DFT results

When HfZrTiGeO8 (space group P222, No. 16) is calculated with HSE06 (remark: doubtful: it includes the strain energy of another functional's geometry), the energy of mixing from HfZrTi2O8 and HfZrGe2O8 in the P422 structure is -13.84 meV/atom.